Calculated properties

r2SCAN meta-GGA gives the 193Ir Mössbauer spectrum of Co1 Ir1 in P4/mmm an Ir quadrupole splitting of 1.80 mm/s, an electric field gradient Vzz at Ir of 11.6 ×10²¹ V/m² and an Ir quadrupolar asymmetry parameter ηQ of 0.00.
r2SCAN meta-GGA gives the 193Ir Mössbauer spectrum of Ba2 Ir1 O6 Pb1 in C2/m an Ir quadrupole splitting of 0.33 mm/s, an electric field gradient Vzz at Ir of 1.99 ×10²¹ V/m² and an Ir quadrupolar asymmetry parameter ηQ of 0.62.
r2SCAN meta-GGA gives the 193Ir Mössbauer spectrum of La2IrPdC in P4/mmm an Ir quadrupole splitting of -12.12 mm/s, an electric field gradient Vzz at Ir of -78.6 ×10²¹ V/m² and an Ir quadrupolar asymmetry parameter ηQ of 0.00.
r2SCAN meta-GGA predicts that the 193Ir Mössbauer spectrum of RhIr3 in Pm-3m has an Ir quadrupole splitting of -0.32 mm/s, an electric field gradient Vzz at Ir of -2.05 ×10²¹ V/m² and an Ir quadrupolar asymmetry parameter ηQ of 0.00.